DFT results

DFT (r2SCAN) gives Y2In5Ge (Pmmm) a real relative permittivity (n² − k²) at 633 nm of -15 and an imaginary part of the dielectric function at 633 nm of 27. DFT (r2SCAN) predicts that Mg₂Cu₃Ge (P6₃/mmc) has a real relative permittivity (n² − k²) at 633 nm of -1.7 and an imaginary part of the dielectric function at 633 nm of 28.